Within DFT (PBEsol), L21 Fe<sub>2</sub>GaTi is found to have a mean density of states in a window of roughly ±0.4 eV centred on E<sub>F</sub> of 0.901 states/eV per atom, a spin polarization around the Fermi energy of -53.62 %, a max. Γ phonon freq. (computed cell) of 303.4 cm^-1 and a largest atomic spin magnetic moment of 0.579 μ_B. Al<sub>3</sub>C<sub>2</sub>GaO<sub>2</sub> in Fmm2 (uniaxially strained by -0.8% along [010]) was studied in r2SCAN meta-GGA, where its longest Ga–neighbour distance in the first coordination sphere equals 1.905 Å and its average lateral strain equals 0.233 %.